First-principles data

reaction N2H4* → 2 NH2* on Ru(0001) precovered with 3.1 Me-amd per nm², 1.59 nm² cell, Me-amd: N,N'-dimethylacetamidinate / optB88-vdW//rev-vdW-DF2 (remark: the same calculation in rev-vdW-DF2 missed its lab check on clean surfaces' barriers) / activation barrier from the adsorbed reactant: 0.50 eV / reverse activation barrier from the separately adsorbed products: 2.60 eV
the reaction Rh(C2H4)2(Cp)* → Rh(cyclo[CCHCHCHCH])(C2H4)2* + H* on Rh(100) / rev-vdW-DF2 (remark: this method missed its lab check; an adsorbate's ring lies on the surface, and has nearly left its metal; the barrier may be far too high, as the path may not begin at the reactant's lowest pose) / activation barrier from the adsorbed reactant: 0.44 eV
reaction Pt(CH3)3(Cp)* → Pt(CH3)3* + (Cp)* on Si-terminated PtSi(011) (axes b < a < c) precovered with 5.7 I per nm², 1.58 nm² cell / optB88-vdW//rev-vdW-DF2 (remark: the same calculation in rev-vdW-DF2 missed its lab check on clean surfaces' barriers; the surface itself rearranges; the layer rearranges into a higher form than its reference, and a lower one may exist) / activation barrier from the adsorbed reactant: 1.02 eV / energy of the transition state relative to the gas-phase reactant: 0.43 eV
W(CH3)Br4* fragmentation step giving WBr4* + CH3* on an W(110) slab / rev-vdW-DF2 (remark: this method missed its lab check; the saddle has no imaginary mode on a rigid slab; further bonds break past the saddle) / activation barrier from the adsorbed reactant: 0.03 eV
reaction Al(dmap)Cl2* → Al(dmap)Cl* + Cl* on Al-terminated NiAl(100), dmap: 1-dimethylamino-2-propoxide / rev-vdW-DF2 (remark: this method missed its lab check) / activation barrier from the adsorbed reactant: 0.06 eV / energy of the transition state relative to the gas-phase reactant: -2.56 eV
the reaction CH3CH2OH* → CH3CHOH* + H* on Mo(110) precovered with 5.3 I per nm², 1.12 nm² cell / optB88-vdW//rev-vdW-DF2 (remark: the same calculation in rev-vdW-DF2 missed its lab check on clean surfaces' barriers; the layer rearranges into a higher form than its reference, and a lower one may exist; the barrier may be too high, as the path starts above the reactants' lowest state) / activation barrier from the adsorbed reactant: 1.29 eV / reverse activation barrier from the separately adsorbed products: 0.83 eV
the reaction HMe-amd* → Me-amd* + H* on Al/Ru-terminated RuAl(110), HMe-amd: N,N'-dimethylacetamidine, Me-amd: N,N'-dimethylacetamidinate / RPBE//rev-vdW-DF2 / activation barrier from the adsorbed reactant: 0.60 eV / energy of the transition state relative to the gas-phase reactant: 0.17 eV
AlClI$_3$* → AlClI$_2$* + I* step on a η2-CuAl(001) slab with Al/Cu termination, Miller indices referred to axes b < c < a / RPBE//rev-vdW-DF2 (remark: the top lies below the separated reactants or products) / activation barrier from the adsorbed reactant: -0.01 eV
surface reaction SiH$_4$(ads) → SiH$_3$(ads) + H(ads) on Ni/Si-terminated NiSi(111) initially covered with CH$_2$CHCH$_2$ at 1.7 per nm², 1.16 nm² cell / RPBE//rev-vdW-DF2 (remark: it may split as it lands; the reactant is unbound in this method, so this means little) / activation barrier from the adsorbed reactant: 0.09 eV
reaction Hf(CpH)(NH2)CpCl* → Hf(CpH)(NH2)(Cp)* + Cl* on Hf/N-terminated HfN(100) / rev-vdW-DF2 (remark: this method missed its lab check) / activation barrier from the adsorbed reactant: 0.32 eV
decomposition of adsorbed CH$_3$ to adsorbed CH$_2$ and adsorbed H on silicon-terminated NbSi$_2$(10$\bar{1}$2) with 11.7 preadsorbed silicon atoms per square nanometer, 1.53 nm² cell / optB88-vdW//rev-vdW-DF2 (remark: the same calculation in rev-vdW-DF2 missed its lab check on clean surfaces' barriers; the layer has a lower arrangement that the search missed) / activation barrier from the adsorbed reactant: 1.76 eV / reverse activation barrier from the separately adsorbed products: 1.81 eV / energy of the transition state less that on the clean surface, both relative to the gas: 0.49 eV
the reaction CH3OH* → CH3* + OH* on Ir(211) precovered with 1.6 (MeCp) per nm², 1.82 nm² cell / optB88-vdW//rev-vdW-DF2 (remark: the same calculation in rev-vdW-DF2 missed its lab check on clean surfaces' barriers; a lower path, on which other bonds change too, may exist) / activation barrier from the adsorbed reactant: 1.47 eV / reverse activation barrier from the separately adsorbed products: 2.54 eV / energy of the transition state relative to the gas-phase reactant: 0.65 eV